According to r2SCAN+rVV10, monoclinic CaMg5Se6 [C2/m] (ε_biax = -1% in the (100) plane) has an energy relative to the unstrained cell of 1.853 meV/atom and a mean in-plane stress, positive in tension of -1.421 GPa.
At the r2SCAN level, monoclinic Na2TlInCl4 [P2/m] shows a lowest optical phonon at the zone centre (negative if imaginary) of 21.65 cm⁻¹, a mean electronic relative permittivity of 3.467 and a long-wavelength refractive index (mean over directions) of 1.862.
At the r2SCAN level, monoclinic PdP2 [C2/c] (-1.6% uniaxial deformation along [001]) shows an energy relative to the unstrained cell of 4.237 meV/atom and a uniaxial stress, positive in tension of -5.015 GPa.
According to HSE06, hexagonal SrCd5 [P6/mmm] has a volume of 26 Å³ per atom.
At the HSE06 level, monoclinic Pb6SeSTe4 [C2/m] shows a formation energy of -0.5 eV per atom.
At the PET-OMAD-S (machine-learned potential) level, MgCd3HgSeTe4 [Cm] shows a shear modulus (Hill average) of 12.59 GPa, a Young's modulus (Hill average) of 34.23 GPa, a highest zone-centre vibration of the computed cell of 252.7 cm⁻¹, an energy of mixing from Cd4HgSeTe4 and Mg4HgSeTe4 in the Imm2 structure of 6.097 meV/atom, a Poisson's ratio (Hill average) of 0.359 and a longitudinal speed of sound in a polycrystal of 3.136 km/s.
According to PET-OMat-S (machine-learned potential), CuAgGa2Se2Te2 [P1] has a formation energy of -0.4 eV per atom.
At the r2SCAN level, BaTiSe3 [P4mm] shows a volume of 26 Å³ per atom.